With TM, we obtain for an In(Sb)× center (next to 4 In) in In₃AlAs₂Sb₂ [Pmm2, no. 25] (32-atom cell, from the pure elements) (remark: doubtful: it includes the strain energy of another functional's geometry) an E_f of 1.39 eV.
Calculations on a neutral N vacancy (next to 2 Ge and 2 Si) in HfGe2Si3N8 [C2/m] (56-atom cell, from the pure elements) with r²SCAN yield an E_f of 3.84 eV.
With r2SCAN+SOC, we obtain for a Hᵢ× center in TiNb₃C₂N₂ [R3m, no. 160] (32-atom cell, from the pure elements) an E_f of 1.70 eV.
Calculations on a V(Si)× center in MnP-type nickel monosilicide [Pnma, no. 62] (32-atom cell, Si-rich) with PET-OMAD-S (machine-learned potential) yield an E_f of 2.15 eV.
Calculations on an Oᵢ× center in Rb₄IrO₄ [C2/m, no. 12] (36-atom cell, from the pure elements) with SOGGA (remark: doubtful: it includes the strain energy of another functional's geometry) yield an E_f of -0.59 eV.
Calculations on a neutral W vacancy in Nb2WCo9 [P4/mmm] (48-atom cell, from the pure elements) with MACE-MPA-0 (machine-learned potential) yield an E_f of 3.03 eV.
With GGA-PBEsol, we obtain for a neutral Pt vacancy in SrPtIn4 [P21/m] (24-atom cell, from the pure elements) an E_f of 1.98 eV.
With SevenNet-0+D3(BJ) (machine-learned potential), we obtain for a neutral H interstitial in KCd2F5 [Immm] (32-atom cell, from the pure elements) an E_f of -0.31 eV.
With DFT-LDA, we obtain for a neutral Al vacancy (site 1 of 3) in Ga2Al3As4Sb [Imm2] (30-atom cell, from the pure elements) (remark: doubtful: it includes the strain energy of another functional's geometry) an E_f of 4.01 eV.
With GGA-PBEsol, we obtain for a neutral Al-on-C antisite (site 1 of 3) in HfTi5AlC3 [R3m] (40-atom cell, from the pure elements) an E_f of 5.55 eV.
With GGA-PBEsol, we obtain for a neutral Co vacancy in CeCo3B2 [P6/mmm] (36-atom cell, from the pure elements) an E_f of 2.74 eV.
Calculations on a V(Mg)× center in Mg₂BiO₄ [I4₁/amd, no. 141] (28-atom cell, from the pure elements) with r²SCAN yield an E_f of 7.04 eV.
Calculations on a V(Al)× center (next to 4 As) in Al₅As₃Se₃ [Pm, no. 6] (33-atom cell, from the pure elements) with DFT-LDA (remark: doubtful: it includes the strain energy of another functional's geometry) yield an E_f of 4.39 eV.
Calculations on an Au(Mg)× center (site 2 of 2) in Mg₂Au [Pnma, no. 62] (24-atom cell, Au-rich) with PET-OMAD-S (machine-learned potential) yield an E_f of -0.82 eV.
With SOGGA, we obtain for a V(P)× center in In₄PAs₂Sb [P4̄2m, no. 111] (32-atom cell, from the pure elements) (remark: doubtful: it includes the strain energy of another functional's geometry) an E_f of 2.14 eV.
With MACE-MPA-0 (machine-learned potential), we obtain for a V(Ba)× center in Ba₂Pt₆GaGe [R3̄m, no. 166] (30-atom cell, from the pure elements) an E_f of 3.93 eV.